DFT results

* orthorhombic TiGe (space group Pnma, orthorhombic), reaction: uptake_H2: the RPA on a reaction (on r2SCAN's orbitals) RPA energy release (−ΔE) for the H2 uptake reaction 0.17 eV per molecule